Calculated properties

a free-standing (001) film of 6 cation layers cut from polar orthorhombic (Pca21) Hf0.5Zr0.5O2, polar axis c, Hf and Zr in alternate planes, with 1 × (3 O replaced by 2 N) on each face per 26 Å² cell, faces named by its polarization as cut by r²SCAN+rVV10 (remark: not checked against measurements; the film left that phase as it relaxed, and what it became depends on the search) → spacing between cation layers 3 and 4 (counted from the polarization's positive face) 2.625 Å